First-principles data

Task: estimate the r2SCAN meta-GGA result for phosphorus substituting for silicon in HfSiO₄ (space group I4₁/amd) (charge state -1) (remark: such values missed their lab check).
Answer: initial-state O 1s core-level binding energy shift relative to the pristine crystal, averaged over 2 atoms at 3.5 Å from the defect center (lower value of 2 inequivalent site types at that distance) -0.36 eV, initial-state chemical shift of the oxygen 1s binding energy, referenced to the perfect lattice, for the atom with the higher value of 2 distinct kinds lying 3.5 Å from the centre of the defect -0.15 eV, ΔE_B(O 1s) w.r.t. perfect bulk (initial-state approx., 1 atom, 4.5 Å from defect center) -0.74 eV, ΔE_B(O 1s) w.r.t. perfect bulk (initial-state approx., 1 atom, 4.6 Å from defect center) -0.52 eV and ΔE_B(O 1s) w.r.t. perfect bulk (initial-state approx., 1 atom, 6.0 Å from defect center) -0.57 eV

Q: What does r2SCAN meta-GGA give for interstitial nitrogen complexed with niobium substituting for hafnium in monoclinic HfO₂ (charge state +2) (remark: such values missed their lab check)?
A: The initial-state O 1s BE shift vs. pristine bulk (one atom at 1.5 Å from the defect center, lower-valued of 2 distinct environments there) is 3.00 eV, the initial-state chemical shift of the oxygen 1s binding energy, referenced to the perfect lattice, for the atom with the higher value of 2 distinct kinds lying 1.5 Å from the centre of the defect is 3.11 eV, the ΔE_B(O 1s) w.r.t. perfect bulk (initial-state approx., 1 atom, 2.2 Å from defect center) is 0.77 eV, the ΔE_B(O 1s) w.r.t. perfect bulk (initial-state approx., 1 atom, 2.3 Å from defect center) is 0.89 eV, the ΔE_B(O 1s) w.r.t. perfect bulk (initial-state approx., 1 atom, 2.4 Å from defect center) is 0.76 eV and the ΔE_B(O 1s) w.r.t. perfect bulk (initial-state approx., 1 atom, 2.8 Å from defect center) is 0.92 eV.

Task: estimate the r2SCAN meta-GGA result for indium substituting for gallium complexed with indium substituting for gallium in β-Ga₂O₃ (space group C2/m) (defect charge 0, Ga site with CN = 6, host d(Ga–O) = 1.94–2.07 Å) (remark: such values missed their lab check).
Answer: initial-state O 1s BE shift vs. the perfect crystal (avg. of 2 atoms, 1.5 Å from defect center) -0.07 eV, initial-state O 1s BE shift vs. the perfect crystal (avg. of 2 atoms, 2.5 Å from defect center) -0.06 eV, initial-state O 1s BE shift vs. the perfect crystal (avg. of 2 atoms, 2.6 Å from defect center) -0.05 eV, initial-state O 1s BE shift vs. the perfect crystal (avg. of 4 atoms, 3.4 Å from defect center) -0.12 eV, initial-state O 1s BE shift vs. the perfect crystal (avg. of 2 atoms, 3.7 Å from defect center) 0.09 eV and initial-state O 1s BE shift vs. the perfect crystal (avg. of 2 atoms, 4.7 Å from defect center) 0.17 eV

Task: estimate the r2SCAN meta-GGA result for tantalum substituting for zirconium complexed with calcium substituting for zirconium in monoclinic ZrO₂ (space group P2₁/c) (charge state -1) (remark: such values missed their lab check).
Answer: ΔE_B(O 1s) w.r.t. perfect bulk (initial-state approx., 1 atom, 0.7 Å from defect center) 0.10 eV, ΔE_B(O 1s) w.r.t. perfect bulk (initial-state approx., 1 atom, 2.3 Å from defect center) 0.15 eV, ΔE_B(O 1s) w.r.t. perfect bulk (initial-state approx., 1 atom, 2.4 Å from defect center) 0.16 eV, ΔE_B(O 1s) w.r.t. perfect bulk (initial-state approx., 1 atom, 2.6 Å from defect center) -0.55 eV, initial-state O 1s core-level shift (CLS, binding-energy scale) from the perfect lattice for one atom in the shell 3.0 Å from the defect center, ranked 3rd of the shell's 3 site classes by decreasing value -0.74 eV and initial-state ΔE_B(O 1s) w.r.t. perfect crystal (one atom at r = 3.0 Å from defect center, 2nd highest value of 3 site types at this r) -0.43 eV